formula	space group	system	functional	volume per atom [A^3/atom]
Ba1 O6 Sr1 Zr2	P4/mmm	-1% biaxial strain parallel to (001)	rigid-ion Morse (force field)	14.3
Ca1 Ge2 O6 Sr1	P4/mmm	-	SevenNet-0 (machine-learned potential)	11.2